Computed values

Compound; Space group; Case; Theory; Remark; Result
Ag3In; I4/mmm; -; HSE06; -; "D(E) averaged from about 0.2 eV below to about 0.2 eV above EF 0.276 states/eV per atom; mean Fermi velocity ⟨vF⟩ 13.34 10⁵ m/s"
Hf2ZrIrN; Cmcm; (110) facet, film thickness 9.3 Å; r2SCAN+rVV10+SOC; -; D(E) averaged from about 0.2 eV below to about 0.2 eV above EF 0.694 states/eV per atom
Sc3O; P6322; (11-20) facet, film thickness 5.6 Å; r²SCAN; -; D(E) averaged from about 0.2 eV below to about 0.2 eV above EF 1.161 states/eV per atom
WPt5; Cmmm; -; optB88-vdW; -; D(E) averaged from about 0.2 eV below to about 0.2 eV above EF 0.931 states/eV per atom
Ca2Mg2Cu; R-3m; (11-20) facet, film thickness 5.2 Å; PBEsol; -; D(E) averaged from about 0.2 eV below to about 0.2 eV above EF 0.786 states/eV per atom
AgCo2NiF8; -; (010)-oriented film, thickness: approx. 10 Å, indexing: ordered cell, substitution: H for outermost F; r²SCAN; -; "D(E) averaged from about 0.2 eV below to about 0.2 eV above EF 0.201 states/eV per atom; electron spin polarization in an energy window around EF -36.25 %; largest on-site spin moment 2.842 μB"
Sr2Au2Al; Fdd2; -; PBEsol; -; "D(E) averaged from about 0.2 eV below to about 0.2 eV above EF 0.657 states/eV per atom; polycrystalline shear modulus in the Voigt-Reuss-Hill approximation 16.42 GPa; Hill Young's modulus EH 44.32 GPa; ν_VRH 0.349; longitudinal wave velocity of the polycrystalline aggregate 3.045 km s⁻¹; aggregate shear-wave velocity VS 1.464 km s⁻¹"
Pd5Ag7; C2/m; (100) facet, film thickness 6.4 Å; r²SCAN; doubtful; D(E) averaged from about 0.2 eV below to about 0.2 eV above EF 0.442 states/eV per atom